ωB97M-V//ωB97X-D3(BJ) run on removal of C2H4 from gaseous Ru(C2H4)(CO)2 to leave Ru(CO)2 (remark: not checked against measurements) finished: bond dissociation energy at 0 K = 1.50 eV
ωB97M-V//ωB97X-D3(BJ) run on removal of SiH3 from gaseous Al(SiH3)3 to leave Al(SiH3)2 (remark: not checked against measurements) finished: bond dissociation energy at 0 K = 2.90 eV